crystal & system & method & remark & ΔE relative to the stoichiometric interface, N$_2$ and O$_2$ references at 0 K, uncorrected [eV per N replaced] \\
\hline
short-circuited metal-insulator-metal stack (metal: Pt(111), insulator: wurtzite AlN(0001)) & 8 cation planes thick, fcc Pt strained to fit the film, abrupt single-domain model, with 1 N removed and 1 O added for each outermost cation at its top interface, polarized away from the top interface & RPBE on r2SCAN+rVV10 geometries & not checked against measurements; an electrode reconstructed; an electrode reconstructed in the reference capacitor; includes any change in the interface's reconstruction & -3.21 \\